Computed values

Within PET-MAD-S 1.6 (machine-learned potential), NbTaC<sub>2</sub> (R-3m) ((0001)-plane biaxial strain: +2.25%) is found to have an atomic volume of 11 Å^3/atom.